Mg2OS (space group Pmmn) | r2SCAN meta-GGA | bulk modulus 100 GPa
platinum indium selenide PtIn17Se27 (space group R3) | r2SCAN+rVV10 | bulk modulus 31 GPa
scandium zirconium nitride Sc3Zr4N8 (space group C2/m) | r2SCAN meta-GGA | bulk modulus 212 GPa
Ti6Ni7Ga16 (space group Fm-3m) | r2SCAN meta-GGA | bulk modulus 137 GPa
Sc2IrCd (space group Pmmm) | r2SCAN meta-GGA | bulk modulus 102 GPa
La-Al compound La3Al4 (space group Immm) | r2SCAN meta-GGA | bulk modulus 49 GPa
IrSn2 (space group Fm-3m) | r2SCAN meta-GGA | bulk modulus 130 GPa
Zr2TlN MAX phase | r2SCAN meta-GGA | bulk modulus 139 GPa